Computed values

Calculations on Cs2CdGeCl6 [Fm-3m] with PET-MAD-S 1.6 (machine-learned potential) yield a bulk elastic modulus of 31 GPa.